Computed values

According to HSE06-D3(BJ), the band of the scissor of NH2 bonded to Al (4 modes per cell) at the reacting site after the step N-H* + HfCl4 → N-HfCl3* + HCl on AlN(10-10) surface with each top-layer Al capped by one NH$_{2}$ and each top-layer N by one H (0.9 nm² cell) (remark: not checked against measurements; the product may have lower forms) has an infrared intensity (per cell, field normal to the surface) of 41 km/mol.

According to rev-vdW-DF2, the band of the Si-O stretch of OH bonded to Si (mixed with the motion of the slab's own bonds; the lower in wavenumber of 2 such; one mode per cell) at the reacting site before the step O-H* + SiPh(OMe)3 → O-SiPh(OMe)2* + MeOH on OH-terminated amorphous SiO$_{2}$ (4.1 OH nm⁻²) (1.5 nm² cell) (remark: not checked against measurements; one small patch, and a learned potential made the glass; less sure, as it couples to atoms that were held) has an infrared intensity (per cell, field normal to the surface) of 1.5 km/mol.

According to rev-vdW-DF2, the band of the bend of SiH bonded to three Si (mixed with the bend of SiH bonded to Ge and two Si; 2 modes per cell) at the reacting site after the step SiH2Cl2(g) → SiHCl2* + H* (at two bonded surface atoms (bare Ge and bare Ge)) on otherwise hydrogen-covered silicon (110) face (1.3 nm² cell) (remark: not checked against measurements; the product may have lower forms) has an infrared intensity (per cell, field normal to the surface) of 0.4 km/mol.

At the r²SCAN+rVV10 level, the band of the twist of SiH2 bonded to Cl and O (mixed with the bend of OH bonded to two Al; one mode per cell) at the reacting site after the step O-H* + SiH2Cl2 → O-SiH2Cl* + HCl on hydroxylated α-Al$_{2}$O$_{3}$(0001) with a bridging OH density of 15.3 nm⁻² (1.4 nm² cell) (remark: not checked against measurements; the product may have lower forms) shows an infrared intensity (per cell, field normal to the surface) of 0.3 km/mol.

According to rev-vdW-DF2, the band of the scissor of SiH2 bonded to Ge and Si (one mode per cell) at the reacting site after the step Si2H6(g) → Si2H5* + H* (at two bonded surface atoms (bare Ge and bare Ge)) on otherwise H-covered Ge(110) (1.4 nm² cell) (remark: not checked against measurements; the product may have lower forms) has an infrared intensity (per cell, field normal to the surface) of 7.6 km/mol.

At the r²SCAN+rVV10 level, the band of the torsion of CH3 bonded to Si (mixed with the motion of the slab's own bonds; 2 modes per cell) at the reacting site after the step O-H* + SiMe3(NMe2) → O-SiMe3* + HNMe2 on hydroxylated MgO(111), with 13.1 bridging OH per nm² (0.9 nm² cell) (remark: not checked against measurements; the product may have lower forms; less sure, as it couples to atoms that were held) shows an infrared intensity (per cell, field normal to the surface) of 0.0 km/mol.

According to GGA-PBEsol, the band of the wag of NH2 bonded to Hf and Si (mixed with the Si-N stretch of NH2 bonded to Hf and Si; the lower in wavenumber of 2 such; one mode per cell) at the reacting site after the step N-H* + Hf(OMe)4 → N-Hf(OMe)3* + MeOH on β-Si$_{3}$N$_{4}$(0001) functionalized with NH$_{2}$ at 6.0/nm² and NH at 6.0/nm² (1.5 nm² cell) (remark: not checked against measurements; the product may have lower forms; rough, from few k-points) has an infrared intensity (per cell, summed over both in-plane directions) of 590 km/mol.

According to r²SCAN+rVV10, the band of the skeletal bend at C bonded to As and three C (mixed with the rock of CH3 bonded to C; the 3rd highest in wavenumber of 3 such; 2 modes per cell) at the reacting site after the step AsH2C(CH3)3(g) → AsHC(CH3)3* + H* (at two bonded surface atoms (bare Al and bare As)) on clean AlAs(110) (1.4 nm² cell) (remark: not checked against measurements; the product may have lower forms) has an infrared intensity (per cell, field normal to the surface) of 0.3 km/mol.

At the r²SCAN+rVV10 level, the band of the O-H stretch of OH bonded to Hf and Zn (one mode per cell) at the reacting site after the step O-H* + ZnEt2 → O-ZnEt* + C2H6 on hydroxylated (-111) surface of monoclinic HfO$_{2}$ with 2.3 terminal OH/nm² and 2.3 bridging OH/nm² (1.3 nm² cell) (remark: not checked against measurements; the product may have lower forms) shows an infrared intensity (per cell, field normal to the surface) of 6.0 km/mol.

According to GGA-PBEsol, the band of the O-H stretch of weakly hydrogen-bonded OH bonded to Ga (6 modes per cell) on GaN(10-10) surface with each top-layer Ga capped by one OH and each top-layer N by one H (1.0 nm² cell) (remark: not checked against measurements) has an infrared intensity (per cell, field normal to the surface) of 54 km/mol.

At the GGA-PBEsol level, the band of the scissor of NH2 bonded to Si (2 modes per cell) on NH$_{2}$/OH/NH-terminated amorphous Si$_{2}$N$_{2}$O (1.7, 3.4 and 3.4 groups/nm², respectively) (1.2 nm² cell) (remark: not checked against measurements; one small patch, and a learned potential made the glass; rough, from few k-points) shows an infrared intensity (per cell, summed over both in-plane directions) of 13 km/mol.